Calculations on NaPd3Si2 (Imm2) (r2SCAN structure, axes c < a < b) with PBEsol + Boltzmann transport with a constant relaxation time (remark: the same calculation in r2SCAN missed its lab check on Hall coefficients for a constant mean free path) yield an ordinary weak-field Hall coefficient at 295 K (negative if electron-like) (field along a) of -0.805 ×10⁻¹⁰ m³/C, an ordinary weak-field Hall coefficient at 295 K (negative if electron-like) (field along b) of -11.3 ×10⁻¹⁰ m³/C, an ordinary weak-field Hall coefficient at 295 K (negative if electron-like) (field along c) of -8.86 ×10⁻¹⁰ m³/C and an ordinary weak-field Hall coefficient at 295 K (negative if electron-like) (averaged over directions) of -6.98 ×10⁻¹⁰ m³/C.